Formula	Symmetry	Case	Method	Lowest optical phonon at the zone centre (negative if imaginary) [cm⁻¹]
rock-salt TiN	Fm-3m, #225	+2.25% (001) biaxial strain	GFN1-xTB (tight binding)	233.6